Calculated properties

According to DFT-HSE06, a (100)-oriented surface of Sr2Ag2Ge in C2/c (film thickness 9.8 Å) (remark: doubtful: it includes the strain energy of another functional's geometry) has a surface formation energy of 0.7 J m⁻².
According to MS-PBEl, ScAg5 in F-43m (remark: doubtful: it includes the strain energy of another functional's geometry) has a formation enthalpy of -0.1 eV/atom.
At the r2SCAN+rVV10 level, a 2D form of TeSe2 in C2/m (2 monolayers) shows a theoretical band gap E_g of 1.2 eV.
At the SevenNet-l3i5 (machine-learned potential) level, CoNi5Ga2 in I4/mmm shows a VRH shear modulus G of 68.57 GPa, a VRH Young's modulus of 183.6 GPa, a highest Γ-point phonon frequency of the simulation cell of 286.3 cm⁻¹, a ΔE_mix vs. Pm-3m Co3Ga and Pm-3m Ni3Ga of 0.476 meV per atom, a Hill-averaged Poisson ratio of 0.339 and a longitudinal sound speed in the polycrystalline material of 5.622 km s⁻¹.
At the DFT-PBEsol level, a neutral N interstitial in Hf3ZrN2 in P-3m1 (36-atom cell) shows a DOS within ~0.4 eV of E_F of 0.572 states/eV per atom.
According to PBE0@PBE, a 2D form of Bi2Sb2STe5 in Cm (1 layer thick) has an electron affinity χ of 3.9 eV.
At the r2SCAN+SOC level, HfIrAl5 in P4/mmm shows a DOS within ~0.4 eV of E_F of 0.308 states/eV per atom.
According to DFT-r2SCAN, a neutral nitrogen-site vacancy (site 2 of 4) in Ti4Nb3N7 in C2/m (42-atom supercell, referenced to the pure elements) has a ΔE_f of 2.4 eV.